{"compound": "aqueous [TiCl(OH)4]²⁻", "system": "trigonal bipyramidal, doublet", "method": "B3LYP-D4/C-PCM with no outer waters", "highest ν_harm [cm-1]": 3791}
{"compound": "gas-phase abstraction Cu(P(CH3)3)(acac) + NH2 → Cu(P(CH2)(CH3)2)(acac) + NH3", "system": "acac: acetylacetonate", "method": "ωB97X-D3(BJ)", "q_Hirshfeld(Cu) in product 1 [e]": 0.46, "newly formed N–H bond distance in product 2 [Å]": 1.01, "second-product Mayer bond order for the newly created N–H bond": 1.00, "q_Hirshfeld(N) in product 2 [e]": -0.33}
{"compound": "CaF2(111)", "system": "reaction Ca* + F* + C2H6(g) → Ca(C2H5)* + HF(g) at a top Ca atom (originally bonded to 7 F), 1.52 nm² cell", "method": "RPBE//r2SCAN+rVV10", "remark": "not checked against measurements", "ΔE_uptake of the ligand [eV]": 3.55}
{"compound": "CdTe (F-43m) with I replacing 1.56% of the Te atoms (2.3×10²⁰ cm⁻³)", "system": "neutral dopants in a periodic supercell, lattice constants fixed at the undoped r2SCAN+rVV10 values, without SOC", "method": "TASK on r2SCAN geometries", "remark": "not checked against measurements", "Fermi level relative to the conduction band minimum [eV]": 0.655}
{"compound": "SiI2CH3* scission to SiICH3* + I* on Si-terminated ZrSi2 (021) (axis convention c < a < b)", "method": "harmonic transition-state theory on RPBE//rev-vdW-DF2", "log10(kf/s⁻¹) at 200 °C": 9.3, "log10(kf/s⁻¹) at 300 °C": 9.9, "log10(kf/s⁻¹) at 400 °C": 10.4, "log10 of the reverse rate constant in s⁻¹ at 300 °C, per site at unit coverages": 2.0}
{"compound": "Al7ScN8", "space_group": "Cm", "system": "manganese substituting for aluminum (Mn_Al), atomically ordered alloy, substitution at the 2a Wyckoff site, 4 neighbouring N atoms, average site–N distance 1.91 Å", "method": "r2SCAN with HSE06 band edges", "remark": "less sure for a partly filled d or f shell; the host's gap may be too narrow; this method missed its lab check", "ε(2+/+) − Ev [eV]": 1.19, "Ec − ε(2+/+) [eV]": 4.16, "ε(+/0) − Ev [eV]": 1.95, "Ec − ε(+/0) [eV]": 3.40, "ε(0/−) − Ev [eV]": 2.50, "Ec − ε(0/−) [eV]": 2.85}
{"compound": "CH3CH2O adsorbed on Mo(110) precovered with 2.3 (Cp) per nm²", "system": "1.75 nm² cell", "method": "optB88-vdW//rev-vdW-DF2", "remark": "the same calculation in rev-vdW-DF2 missed its lab check on clean surfaces; the clean surface's cell may differ in width", "shift in adsorption energy vs. the clean surface (positive if weaker) [eV]": 0.13}
{"compound": "α-quartz germanium oxide", "system": "yttrium substituting for germanium paired with an oxygen monovacancy (Y_Ge–V_O), charge 0, spin 1/2, about C1 symmetry, nucleus: O with 2 Ge at 1.75 to 1.77 Å, 1.77 Å from the atom with the most spin", "method": "HSE06", "remark": "this charge is never the stable one", "p-projected spin magnetization within the atom's PAW sphere [electrons]": 0.073}